{"compound": "IrCl(ads) on CO-precovered Ir(111) with a CO areal density of 7.8 × 10^14 cm⁻²", "system": "surface cell area 1.03 nm²", "method": "optB88-vdW//rev-vdW-DF2", "remark": "the same calculation in rev-vdW-DF2 missed its lab check on clean surfaces; the layer rearranges into a higher form than its reference, and a lower one may exist", "formation energy (against Ir(s), HCl(g) and H2(g)) [eV]": 0.55, "change in adsorption energy from the clean surface (positive if weaker) [eV]": 0.65}
{"compound": "C2H4(ads) → 2 CH2(ads) on Mo(111)", "method": "harmonic transition-state theory on r2SCAN+rVV10//rev-vdW-DF2", "remark": "the same calculation in rev-vdW-DF2 missed its lab check on barriers", "log10 of the forward rate constant in s⁻¹ (200 °C)": 3.5, "log10 of the forward rate constant in s⁻¹ (300 °C)": 5.2, "log10 of the forward rate constant in s⁻¹ (400 °C)": 6.4, "log10 of the backward rate constant in s⁻¹ (300 °C, per site at unit coverages)": 5.3, "log10 of the reaction probability per collision from the gas (300 °C)": 0.0}
{"compound": "β-Si3N4(0001) with 6.0 F and 6.0 NH per nm²", "system": "band of the antisymmetric Si-N stretch of NH bonded to two Si (mixed with the bend of NH bonded to two Si; motion of the slab's own bonds; 9 modes per cell), 1.5 nm² cell", "method": "r2SCAN+rVV10", "remark": "not checked against measurements", "infrared intensity (per cell, field normal to the surface) [km/mol]": 25}
{"compound": "reaction AlH3(N(CH3)3)* → AlH3* + N(CH3)3* on Al-terminated θ-CuAl2(001) precovered with 1.1 dmap per nm²", "system": "1.83 nm² cell, dmap: 1-dimethylamino-2-propoxide", "method": "rev-vdW-DF2", "remark": "this method missed its lab check on clean surfaces' barriers; the surface itself rearranges; no saddle was found on the path; the clean surface's cell may differ in width", "energy of the proposed path's top less that on the clean surface, both relative to the gas [eV]": -0.06}
{"compound": "Pt(MeCp)Me3 adsorbed on a free monolayer of MoS2, with one top S in 16 missing", "system": "coverage 0.72 per nm², intact", "method": "r2SCAN+rVV10", "remark": "not checked against measurements; a bond of the surface opens", "adsorption energy (negative if bound) [eV]": -0.64}
{"compound": "gas-phase reaction CH2F2 → CHF + HF", "method": "CCSD(T)//PBE0-D3(BJ)", "remark": "not checked against measurements", "reaction enthalpy at 298 K [kJ/mol]": 321.9}
{"compound": "a-InGaZnO (In:Ga:Zn = 2:1:1)", "system": "O atom (bonded to 2 In and 2 Zn at 1.99 to 2.21 Å), quenched, defect-free, sample ID 6", "method": "LAK on r2SCAN geometries", "remark": "such values missed their lab check; a learned potential made the glass", "quadrupole coupling C_Q of ¹⁷O [MHz]": 4.23}
{"compound": "gaseous BMeCl", "system": "name: chloro(methyl)boron", "method": "binary-encounter-Bethe (BEB) theory on Hartree-Fock orbitals with an ωB97M-V threshold", "remark": "not checked against measurements", "total electron-impact ionization cross section at 50 eV [Å²]": 7.67, "total electron-impact ionization cross section at 70 eV [Å²]": 8.02, "total electron-impact ionization cross section at 100 eV [Å²]": 7.70, "total electron-impact ionization cross section at 200 eV [Å²]": 5.96, "total electron-impact ionization cross section at 500 eV [Å²]": 3.43, "total electron-impact ionization cross section at 1000 eV [Å²]": 2.06}
{"compound": "gas-phase dissociative ionization e⁻ + Nb(vinyl)F4 → NbF4 + C2H3⁺ + 2 e⁻", "method": "ωB97M-V//ωB97X-D3(BJ)", "remark": "not checked against measurements", "thermochemical threshold energy at 0 K [eV]": 11.12}
{"compound": "gas-phase dissociative ionization e⁻ + EtOH → CH2OH⁺ + CH3 + 2 e⁻", "system": "parent molecule: ethanol", "method": "CCSD(T)//ωB97X-D3(BJ)", "thermochemical threshold energy at 0 K [eV]": 11.18}
{"compound": "breaking of the Si-N bond by HF2⁻(aq) in SiN_x modeled as the cluster Si(NH2)2F-NHSiH3", "system": "1 further explicit water, etchant at 1 mol/L, associative path", "method": "DLPNO-CCSD(T)/CBS//B3LYP-D4 plus ωB97M-V/SMD solvation", "remark": "this method missed its lab check; in ωB97M-V/SMD it lies below a neighboring minimum, so is no barrier from that side; with so few waters the separated reactants lie too high, so the etchant seems too reactive", "Gibbs energy of the second transition state relative to the separated reactants (2 H transfers, 25 °C) [kJ/mol]": 21.2, "Gibbs energy of the fourth transition state relative to the separated reactants (H transfer, 25 °C) [kJ/mol]": 22.9, "Gibbs energy of the sixth transition state relative to the separated reactants (Si-N breaks, 25 °C) [kJ/mol]": 25.6}
{"compound": "cyclo[CH(SiCl3)CHCHCHCH]* ⟶ (Cp)* + SiCl3* on CoSi2(111) with Si termination", "method": "rev-vdW-DF2", "remark": "this method missed its lab check", "activation barrier from the adsorbed reactant [eV]": 1.24, "energy of the transition state relative to the gas-phase reactant [eV]": 0.47}
{"compound": "gas-phase reaction Ta(nPr)F4 → TaF4 + nPr", "method": "a collision-limit estimate on PBE0-D3(BJ)", "remark": "not checked against measurements", "log10 of an upper bound on the high-pressure rate constant in s⁻¹ (200 °C)": -10.1, "log10 of an upper bound on the high-pressure rate constant in s⁻¹ (300 °C)": -4.9, "log10 of an upper bound on the high-pressure rate constant in s⁻¹ (400 °C)": -1.2}
{"compound": "gas-phase dissociative electron attachment e⁻ + GeMeBr → GeMe⁻ + Br", "method": "r2SCAN-D4//ωB97X-D3(BJ)", "remark": "not checked against measurements", "thermochemical threshold energy at 0 K [eV]": 2.68}
{"compound": "substrate-free HfO2 film 4 cation layers thick, cut parallel to the (001) plane of the monoclinic P21/c crystal", "system": "uncapped, lattice free to relax in plane, pre-relaxation areas", "method": "r2SCAN+rVV10", "remark": "not checked against measurements; the film left that phase as it relaxed, and what it became depends on the search", "mean cation Bader charge in cation layer 1 (counted from the surface, mean of both faces) [e]": 2.60, "mean cation Bader charge in cation layer 2 (counted from the surface, mean of both faces) [e]": 2.63}
{"compound": "bare amorphous InGaZnO4", "system": "surface Zn atom (bonded to 3 O, and to N of the adsorbate; 1.2 Å below the adsorbate-free surface's top heavy atom) beside reacted Ti(NMe2)4 (split into C6H18N3Ti (on O and Zn) and C2H6N (on Ga)), coverage 0.86 per nm²", "method": "r2SCAN on r2SCAN+rVV10 geometries", "remark": "one small patch, and a learned potential made the glass; other products may be lower", "Bader charge of Zn (ground state) [e]": 1.24, "Bader charge of Zn (with the core hole, counting its charge) [e]": 1.81}